First-principles data

| crystal | space group | case | theory | remark | log10 D_c of whole formula units (D_c in cm²/s, net transport along c, not tracer) at 100 °C | log10 D_c of whole formula units (D_c in cm²/s, net transport along c, not tracer) at 300 °C | log10 D_c of whole formula units (D_c in cm²/s, net transport along c, not tracer) at 400 °C | frequency factor D_0 for net mass transport of complete formula units along [001], not tracer diffusion [cm²/s] |
|---|---|---|---|---|---|---|---|---|
| dipalladium silicide | P-62m | stoichiometric crystal | r2SCAN + transition-state theory with r2SCAN vibrations | this method missed its lab check on diffusion in compounds; the vibrations may not be converged with the k-points; the crystal distorts easily, so it may depend on the cell; may be far off, as the crystal is nearly unstable; a lower path may exist | -27.3 | -19.1 | -16.9 | 7e-05 |